First-principles data

At the r²SCAN-D4//ωB97X-D3(BJ) level, the gas-phase ion-pair formation e⁻ + CH3CF=CH2 → CH2=CF⁻ + CH3⁺ + e⁻ (parent molecule: 2-fluoropropene) (remark: not checked against measurements) shows a thermochemical threshold at 0 K of 13.07 eV.
At the PBE0-D3(BJ)//ωB97X-D3(BJ) level, the gas-phase dissociative electron attachment e⁻ + GaMeBr → GaMe + Br⁻ (remark: not checked against measurements) shows a thermochemical threshold at 0 K of -0.77 eV.
According to PBE0-D3(BJ)//ωB97X-D3(BJ), the capture of a free electron by vapor-phase Si(SiH3)F with dissociation to SiF⁻ + SiH3 (remark: not checked against measurements) has a thermochemical threshold at 0 K of 1.39 eV.
At the ωB97M-V//ωB97X-D3(BJ) level, gas-phase negative ion formation via e⁻ + SnH3Cl → SnH3 + Cl⁻ (remark: not checked against measurements) shows a thermochemical threshold at 0 K of 0.37 eV.
According to CCSD(T)//ωB97X-D3(BJ), F⁻ formation from gas-phase IF by electron attachment with loss of atomic I (remark: not checked against measurements) has a thermochemical threshold at 0 K of -0.64 eV.
According to ωB97M-V//ωB97X-D3(BJ), the gas-phase dissociative ionization e⁻ + ZrF3(NMe2) → ZrF3 + NMe2⁺ + 2 e⁻ (remark: not checked against measurements; a ground state's spin is unsure; the ion is taken intact, though it has a lower isomer) has a thermochemical threshold at 0 K of 12.66 eV.
At the PBE0-D3(BJ)//ωB97X-D3(BJ) level, the gas-phase dissociative ionization e⁻ + SiH3(OMe) → SiH3 + OCH3⁺ (rearranged) + 2 e⁻ (remark: not checked against measurements) shows a thermochemical threshold at 0 K of 11.76 eV.
According to B2GP-PLYP-D3(BJ)//ωB97X-D3(BJ), the gas-phase electron-impact dissociative ionization e + CH2FO → HCOF⁺ + H + 2e (parent molecule: fluoromethoxy radical) (remark: not checked against measurements) has a thermochemical threshold at 0 K of 12.63 eV.
According to PBE0-D3(BJ)//ωB97X-D3(BJ), the gas-phase dissociative ionization e⁻ + W(CO)4(PF3) → W(CO)4 + PF3⁺ + 2 e⁻ (remark: not checked against measurements) has a thermochemical threshold at 0 K of 13.02 eV.
According to CCSD(T)//ωB97X-D3(BJ), the gas-phase dissociative ionization e⁻ + TaO(NH2)3 → TaO(NH2)2 + NH2⁺ + 2 e⁻ (remark: not checked against measurements) has a thermochemical threshold at 0 K of 15.54 eV.
At the r²SCAN-D4//ωB97X-D3(BJ) level, electron-impact ion-pair formation from gas-phase Ir(SiH3) giving SiH3⁺ + Ir⁻ (remark: not checked against measurements) shows a thermochemical threshold at 0 K of 9.89 eV.
At the B2GP-PLYP-D3(BJ)//ωB97X-D3(BJ) level, electron-impact ion-pair formation from gas-phase C2F5CH2OH producing C2F5⁻ and CH2OH⁺ (parent molecule: 2,2,3,3,3-pentafluoro-1-propanol) (remark: not checked against measurements) shows a thermochemical threshold at 0 K of 9.54 eV.
At the ωB97M-V//ωB97X-D3(BJ) level, gas-phase negative ion formation via e⁻ + RhOCl → RhO + Cl⁻ (remark: not checked against measurements) shows a thermochemical threshold at 0 K of -0.37 eV.
According to CCSD(T)//ωB97X-D3(BJ), gas-phase negative ion formation via e⁻ + TaCl4I → TaCl3I + Cl⁻ (remark: not checked against measurements) has a thermochemical threshold at 0 K of 0.02 eV.
At the r²SCAN-D4//ωB97X-D3(BJ) level, the gas-phase dissociative ionization e⁻ + Si(NMe2)2(OMe) → Si(NMe2)(OMe)⁺ + NMe2 + 2 e⁻ (remark: not checked against measurements) shows a thermochemical threshold at 0 K of 9.70 eV.
At the B2GP-PLYP-D3(BJ)//ωB97X-D3(BJ) level, the gas-phase dissociative electron attachment e⁻ + HfCl2(OH)2 → HfCl(OH)2⁻ + Cl (remark: not checked against measurements) shows a thermochemical threshold at 0 K of 4.57 eV.
At the ωB97M-V//ωB97X-D3(BJ) level, the gas-phase dissociative electron attachment e⁻ + BCl(NMe2) → BCl + NMe2⁻ (remark: not checked against measurements) shows a thermochemical threshold at 0 K of 3.09 eV.
According to r²SCAN-D4//ωB97X-D3(BJ), the electron-induced dipolar dissociation of gaseous B(SiH3)Cl2 into Cl⁻ and B(SiH3)Cl⁺ (remark: not checked against measurements) has a thermochemical threshold at 0 K of 8.42 eV.
At the ωB97M-V//ωB97X-D3(BJ) level, the gas-phase dissociative ionization e⁻ + MgH(NMe2) → MgH⁺ + NMe2 + 2 e⁻ (remark: not checked against measurements) shows a thermochemical threshold at 0 K of 9.81 eV.
At the B2GP-PLYP-D3(BJ)//ωB97X-D3(BJ) level, the gas-phase dissociative ionization e⁻ + CoOI2 → CoI2 + O⁺ + 2 e⁻ (remark: not checked against measurements; a ground state's spin is unsure) shows a thermochemical threshold at 0 K of 15.78 eV.
At the PBE0-D3(BJ)//ωB97X-D3(BJ) level, the electron-induced dipolar dissociation of gaseous SiBr3I into I⁻ and SiBr3⁺ (remark: not checked against measurements) shows a thermochemical threshold at 0 K of 7.63 eV.
According to CCSD(T)//ωB97X-D3(BJ), the gas-phase dissociative ionization e⁻ + RuO(OH) → RuO⁺ + OH + 2 e⁻ (remark: not checked against measurements; some of this molecule's thresholds have a large triples correction; a ground state's spin is unsure; spin-contaminated) has a thermochemical threshold at 0 K of 12.49 eV.
At the r²SCAN-D4//ωB97X-D3(BJ) level, the gas-phase dissociative electron attachment e⁻ + Al(SiH3)Cl2 → AlCl2 + SiH3⁻ (remark: not checked against measurements) shows a thermochemical threshold at 0 K of 1.51 eV.
At the PBE0-D3(BJ)//ωB97X-D3(BJ) level, the gas-phase dissociative ionization e⁻ + VO(OMe) → VO⁺ + OCH3 + 2 e⁻ (remark: not checked against measurements) shows a thermochemical threshold at 0 K of 11.17 eV.